First-principles data

* amorphous In-Ga-Zn oxide (In:Ga:Zn = 2:1:3), In atom (bonded to 6 O at 2.11 to 2.29 Å), defect-free, quenched sample 5: LAK on r2SCAN geometries (remark: such values missed their lab check, which had only other elements; a learned potential made the glass) ¹¹⁵In quadrupolar coupling constant C_Q -170 MHz
* amorphous In-Ga-Zn oxide (In:Ga:Zn = 10:1:1), In atom (bonded to 6 O at 2.08 to 2.34 Å), defect-free, quenched sample 6: LAK on r2SCAN geometries (remark: such values missed their lab check, which had only other elements; a learned potential made the glass) ¹¹⁵In quadrupolar coupling constant C_Q -218 MHz
* amorphous indium-zinc oxide (5:1 In:Zn), In atom (bonded to 6 O; 3.46 Å from the defect) at an O vacancy with one H 2.3 Å away (charge -1; as H on metal; the missing O was bonded to 1 In and 2 Zn; the metals nearest to the vacant site are Zn at 1.5 Å, Zn at 1.6 Å, In at 1.8 Å, In at 3.0 Å and In at 3.7 Å): r2SCAN (remark: such values missed their lab check, which had only other elements; a learned potential made the glass; it may ionize in a larger cell; metals trap two of the electrons, and in HSE06 such forms are almost never as stable as charge +1) ¹¹⁵In quadrupolar coupling constant C_Q -275 MHz, electric field gradient asymmetry parameter 0.43
* amorphous In-Ga-Zn oxide (In:Ga:Zn = 3:2:1), In atom (bonded to 6 O; to 7 O without the defect; 2.96 Å from the defect) at interstitial H (charge +1; as a hydroxyl; nearest metals Ga at 2.4 Å, In at 2.5 Å, In at 2.8 Å, In at 2.9 Å and In at 3.0 Å): LAK on r2SCAN geometries (remark: such values missed their lab check, which had only other elements; a learned potential made the glass) ¹¹⁵In quadrupolar coupling constant C_Q -281 MHz
* In$_{2}$O$_{3}$ (amorphous), In atom (bonded to 6 O; 2.73 Å from the defect) (the higher in coupling of 2 such) at interstitial H (charge -1; as a hydroxyl; nearest metals In at 2.6 Å, In at 2.7 Å, In at 2.7 Å, In at 2.7 Å and In at 2.9 Å): r2SCAN (remark: such values missed their lab check, which had only other elements; a learned potential made the glass; it may ionize in a larger cell; metals trap two of the electrons, and in HSE06 such forms are almost never as stable as charge +1) ¹¹⁵In quadrupolar coupling constant C_Q 197 MHz, electric field gradient asymmetry parameter 0.73
* amorphous phase of In-Ga-Zn-O with 2:1:2 cation stoichiometry, In atom (bonded to 6 O; 3.95 Å from the defect) at two interstitial H from a split H2 (charge 0; as one H on metal and a hydroxyl; the metals nearest to either H are Zn at 1.6 Å, In at 2.7 Å, In at 2.8 Å, Zn at 2.8 Å and In at 3.1 Å): HSE06 on r2SCAN geometries (remark: such values missed their lab check, which had only other elements; a learned potential made the glass) ¹¹⁵In quadrupolar coupling constant C_Q 177 MHz
* amorphous phase of In-Ga-Zn-O with 2:3:1 cation stoichiometry, In atom (bonded to 6 O at 2.01 to 2.37 Å), defect-free, quenched sample 6: LAK on r2SCAN geometries (remark: such values missed their lab check, which had only other elements; a learned potential made the glass) ¹¹⁵In quadrupolar coupling constant C_Q -307 MHz
* amorphous phase of In-Ga-Zn-O with 4:1:1 cation stoichiometry, In atom (bonded to 6 O; 2.89 Å from the defect) at interstitial H (charge -1; as H on metal; nearest metals In at 1.9 Å, In at 2.0 Å, In at 2.7 Å, In at 2.9 Å and In at 3.5 Å): HSE06 on r2SCAN geometries (remark: such values missed their lab check, which had only other elements; a learned potential made the glass; usually not the lowest form at this charge) ¹¹⁵In quadrupolar coupling constant C_Q -227 MHz